Computed values

crystal, system, method, remark, infrared band strength per cell for out-of-plane polarisation [km/mol]
OH-terminated α-cristobalite SiO2(101) with 4.9 single Si-OH groups per nm², "band of the rock of CH3 bonded to Si (the 3rd highest in wavenumber of 3 such; one mode per cell) at the reacting site before the step O-SiMe3* + InMe3 → O-InMe2* + SiMe4 (earlier: SiMe3(NMe2) binds at O-H and loses NMe2 as HNMe2), 1.6 nm² cell", rev-vdW-DF2, "not checked against measurements; less sure, as it couples to atoms that were held", 0.0